First-principles data

In<sub>2</sub>Zn<sub>2</sub>ScLu<sub>3</sub> (space group I4mm)
functional: HSE06
bulk modulus B: 68 GPa

GaYSi<sub>2</sub> (space group P4/mmm)
functional: PBEsol
bulk modulus B: 88 GPa

InAsO<sub>4</sub> (space group I4<sub>1</sub>/a)
functional: MACE-MPA-0 (machine-learned potential)
bulk modulus B: 142 GPa

Ga<sub>3</sub>InTe<sub>3</sub>Se (space group P3m1)
functional: rVV10
bulk modulus B: 26 GPa

W<sub>3</sub>MoNb<sub>6</sub> (space group Amm2)
functional: PBEsol
bulk modulus B: 229 GPa

PdCoB<sub>2</sub> (space group Amm2)
functional: PBEsol
bulk modulus B: 273 GPa

Sn<sub>2</sub>Pb<sub>2</sub>SeTe<sub>3</sub> (space group R3m)
functional: PBEsol
bulk modulus B: 48 GPa

SbGaF<sub>6</sub> (space group R-3)
functional: PBEsol
bulk modulus B: 14 GPa

SnCa<sub>2</sub>S<sub>3</sub> (space group Immm)
functional: PET-OMAD-S (machine-learned potential)
bulk modulus B: 59 GPa

Mg3YCu4 (space group P4/mmm)
functional: PBEsol
bulk modulus B: 75 GPa

MoNb (space group Imma)
functional: r2SCAN
bulk modulus B: 223 GPa

Ge<sub>3</sub>SnS<sub>3</sub>Se (space group R3m)
functional: PET-OMAD-S (machine-learned potential)
bulk modulus B: 45 GPa

In<sub>2</sub>Pt<sub>4</sub>CdMgBa<sub>2</sub> (space group C222)
functional: SevenNet-0 (machine-learned potential)
bulk modulus B: 65 GPa

CoInF<sub>6</sub> (space group R-3)
functional: PBEsol
bulk modulus B: 24 GPa

Pd<sub>3</sub>MoSe<sub>8</sub> (space group R-3)
functional: r2SCAN
bulk modulus B: 98 GPa

Ni<sub>9</sub>Pd<sub>2</sub>Li (space group P-3m1)
functional: PET-OMat-S (machine-learned potential)
bulk modulus B: 170 GPa